crystal & system & method & remark & result \\
\hline
amorphous InGaZnO4 of low density (5.24 g/cm³) & O atom (bonded to 1 In, 1 Ga and 2 Zn; to 1 In, 1 Ga and 1 Zn without the defect; 2.00 Å from the defect) at an O vacancy (charge +2; the missing O was bonded to 1 In, 1 Ga and 1 Zn; nearest metals In at 1.8 Å, Zn at 2.1 Å, Ga at 2.5 Å, Zn at 2.8 Å and Zn at 3.1 Å) & HSE06 on r2SCAN geometries & such values missed their lab check; a learned potential made the glass; includes a lasting rearrangement of the glass; the sign means little, as η is near 1 & ¹⁷O NMR quadrupolar coupling parameter C_Q -3.58 MHz \\
appearance of I⁺ from gaseous AlBrI under electron impact (co-products: AlBr + 2 e⁻) & - & ωB97M-V//ωB97X-D3(BJ) & not checked against measurements & thermochemical threshold at 0 K 11.69 eV \\